transition-state theory on rev-vdW-DF2//r2SCAN+rVV10 (no better than guessing on published processes) run on bare Ru(0001) versus amorphous Si2N2O with 1.7 NH2, 3.4 OH and 3.4 NH per nm², initial uptake of bis(cyclopentadienyl)ruthenium with no inhibitor, 10 Pa precursor partial pressure (remark: this method missed its lab check on sticking probabilities; first steps on ideal surfaces, not a film's selectivity; one patch of a glass that a learned potential made; the slab has a lower form; this approach missed its lab check on selectivity; uptake on Ru(0001) may be too high) finished: base-10 logarithm of the uptake rate on Ru(0001) relative to Si2N2O at 250 °C = 20.1, base-10 logarithm of the uptake rate on Ru(0001) relative to Si2N2O at 350 °C = 16.8